DFT results

Hf1 S4 Sn1 (C2/m, no. 12)
functional: MACE-MPA-0 (machine-learned potential)
remark: doubtful: it includes the strain energy of another functional's geometry
enthalpy of formation: -0.94 eV per atom

lithium peroxide (LiO) (P42/mmc, no. 131)
functional: AM05
density of electronic states g(E) within roughly 0.2 eV on either side of the Fermi level: 0.400 states/eV per atom
average vF: 4.314 10⁵ m/s

WMo3S2Se6 (P3m1)
functional: HSEsol
calculated Eg: 0.92 eV

LaYAl2O6 (Imm2), +1.5% biaxial strain in the (001) plane
functional: DFT (PBE)
longest O–neighbour distance in the first coordination sphere: 1.979 angstrom
out-of-plane strain normal to (001): -0.804 %